Simulation summary

Compound	Space group	Functional	Result
monoclinic KLiMgBr4 (potassium lithium magnesium bromide)	No. 11	r2SCAN+rVV10	theoretical band gap 4.63 eV
Ba4SnAs4	P42/nmc	r2SCAN+rVV10	EFG tensor eigenvalue V_zz for As 21.9 ×10²¹ V/m²; EFG asymmetry (As) 0.27; modulus of the arsenic nuclear quadrupole coupling e²Qq/h 165 MHz; highest As NQR frequency 83.5 MHz
CsAgPaS3	Cmcm	r2SCAN+rVV10	centroid of the occupied Pa 5f PDOS (E_VBM = 0) -1.19 eV; number of electrons in occupied 3p states per S atom 4.7; centroid of the occupied S 3p PDOS (E_VBM = 0) -3.62 eV
triclinic Li4FeCrO6 (lithium iron chromium oxide)	No. 1	r2SCAN+U	energy offset ΔE to the next same-spin valence band 0.09 eV